DFT-PBEsol predicts that Fe$_{2}$NiW [P4/mmm] (+1.6% equibiaxial strain in (001)) has a mean in-plane stress, positive in tension of 4.673 GPa.

DFT-r2SCAN gives AgAu$_{6}$Pt [I4/mmm] (+2.25% biaxial strain in (110), no Poisson relaxation) a mean in-plane stress, positive in tension of 6.444 GPa.

DFT-PBEsol predicts that Ir$_{3}$Y$_{2}$Zr [P4/mmm] (+2% equibiaxial strain in (001)) has a mean in-plane stress, positive in tension of 3.708 GPa.

PET-OMat-S (machine-learned potential) predicts that Pt5PdCo6 [Immm] (+2.4% biaxial strain in the (001) plane) has a mean in-plane stress, positive in tension of 5.039 GPa.